Calculated properties

Zn-doped InP (1.5×10¹⁴ cm⁻³) under +0.6% strain | VASP (PBEsol) | dopant ionisation energy 33.1 meV | square root of the mean-square radius 3.03 nm | freeze-out temp. 53.4 K